Simulation summary

Calculations on AgCuF4 (space group I4/mcm) with r²SCAN+U yield an absorption of a small sphere in water (400 to 700 nm) of 8.8 μm²/μm³ and an absorption of a small sphere in water (700 to 1350 nm) of 18 μm²/μm³.
Calculations on Fe1 Sc1 Zn4 (space group F4̄3m) with r²SCAN yield an absorption of a small sphere in water (400 to 700 nm) of 14 μm²/μm³ and an absorption of a small sphere in water (700 to 1350 nm) of 4.0 μm²/μm³.
With r²SCAN, we obtain for In5 La1 Zn1 (space group P4/mmm) an absorption of a small sphere in water (400 to 700 nm) of 15 μm²/μm³ and an absorption of a small sphere in water (700 to 1350 nm) of 2.7 μm²/μm³.
Calculations on C3 In2 N3 Ti8 (space group P3̄m1) with r²SCAN yield an absorption of a small sphere in water (400 to 700 nm) of 16 μm²/μm³ and an absorption of a small sphere in water (700 to 1350 nm) of 4.6 μm²/μm³.
Calculations on C1 Fe1 Pt1 Y2 (space group P4/mmm) with r²SCAN yield an absorption of a small sphere in water (400 to 700 nm) of 18 μm²/μm³ and an absorption of a small sphere in water (700 to 1350 nm) of 7.0 μm²/μm³.
Calculations on Ni4B3 (space group C2/c) with r²SCAN yield an absorption of a small sphere in water (400 to 700 nm) of 16 μm²/μm³ and an absorption of a small sphere in water (700 to 1350 nm) of 5.5 μm²/μm³.
With r²SCAN, we obtain for As3 Hf1 Zr2 (space group Immm) an absorption of a small sphere in water (400 to 700 nm) of 18 μm²/μm³ and an absorption of a small sphere in water (700 to 1350 nm) of 10 μm²/μm³.
Calculations on bcc Mg with r²SCAN yield an absorption of a small sphere in water (400 to 700 nm) of 4.2 μm²/μm³ and an absorption of a small sphere in water (700 to 1350 nm) of 0.79 μm²/μm³.
Calculations on Ag5Au7 (space group C2/m) with r²SCAN yield an absorption of a small sphere in water (400 to 700 nm) of 37 μm²/μm³ and an absorption of a small sphere in water (700 to 1350 nm) of 0.81 μm²/μm³.
With r²SCAN+rVV10, we obtain for Bi4 Ca12 N3 Se1 (space group Im3̄m) an absorption of a small sphere in water (400 to 700 nm) of 6.4 μm²/μm³ and an absorption of a small sphere in water (700 to 1350 nm) of 2.9 μm²/μm³.
With r²SCAN, we obtain for Ga3 Pt1 Ta2 (space group P6₃/mmc) an absorption of a small sphere in water (400 to 700 nm) of 11 μm²/μm³ and an absorption of a small sphere in water (700 to 1350 nm) of 5.0 μm²/μm³.
With r²SCAN, we obtain for Ti2Ge (space group I4/mcm) an absorption of a small sphere in water (400 to 700 nm) of 15 μm²/μm³ and an absorption of a small sphere in water (700 to 1350 nm) of 5.1 μm²/μm³.
With r²SCAN+U, we obtain for Ba2 Ni1 O6 Os1 (space group P3̄m1) an absorption of a small sphere in water (400 to 700 nm) of 4.8 μm²/μm³ and an absorption of a small sphere in water (700 to 1350 nm) of 1.3 μm²/μm³.
With r²SCAN, we obtain for B2 ScCu an absorption of a small sphere in water (400 to 700 nm) of 27 μm²/μm³ and an absorption of a small sphere in water (700 to 1350 nm) of 9.1 μm²/μm³.
Calculations on Pd5Cu2Au5 (space group C2/m) with r²SCAN yield an absorption of a small sphere in water (400 to 700 nm) of 20 μm²/μm³ and an absorption of a small sphere in water (700 to 1350 nm) of 5.0 μm²/μm³.
Calculations on Ag1 Au3 Ga4 Y2 (space group P4̄m2) with r²SCAN yield an absorption of a small sphere in water (400 to 700 nm) of 21 μm²/μm³ and an absorption of a small sphere in water (700 to 1350 nm) of 5.9 μm²/μm³.
With r²SCAN, we obtain for Pd1 Y2 Zn1 (space group P2₁/m) an absorption of a small sphere in water (400 to 700 nm) of 29 μm²/μm³ and an absorption of a small sphere in water (700 to 1350 nm) of 5.2 μm²/μm³.
With r²SCAN, we obtain for C2 Ge1 Si1 V4 (space group P6̄m2) an absorption of a small sphere in water (400 to 700 nm) of 13 μm²/μm³ and an absorption of a small sphere in water (700 to 1350 nm) of 4.5 μm²/μm³.
Calculations on In1 O1 Y2 Zr1 (space group P4/mmm) with r²SCAN yield an absorption of a small sphere in water (400 to 700 nm) of 18 μm²/μm³ and an absorption of a small sphere in water (700 to 1350 nm) of 5.2 μm²/μm³.
With r²SCAN+rVV10, we obtain for Ti2Se3S (space group Pm) an absorption of a small sphere in water (400 to 700 nm) of 16 μm²/μm³ and an absorption of a small sphere in water (700 to 1350 nm) of 3.8 μm²/μm³.
Calculations on LaNiAs2 (space group I-4m2) with r²SCAN yield an absorption of a small sphere in water (400 to 700 nm) of 16 μm²/μm³ and an absorption of a small sphere in water (700 to 1350 nm) of 7.8 μm²/μm³.
Calculations on Ca4 In3 Pd1 (space group P4/mmm) with r²SCAN yield an absorption of a small sphere in water (400 to 700 nm) of 31 μm²/μm³ and an absorption of a small sphere in water (700 to 1350 nm) of 5.6 μm²/μm³.
Calculations on Ba1 In9 Ir2 (space group P6/mmm) with r²SCAN yield an absorption of a small sphere in water (400 to 700 nm) of 13 μm²/μm³ and an absorption of a small sphere in water (700 to 1350 nm) of 2.5 μm²/μm³.
With r²SCAN, we obtain for Ca3 Cu2 Ni2 P4 (space group P3̄m1) an absorption of a small sphere in water (400 to 700 nm) of 19 μm²/μm³ and an absorption of a small sphere in water (700 to 1350 nm) of 9.3 μm²/μm³.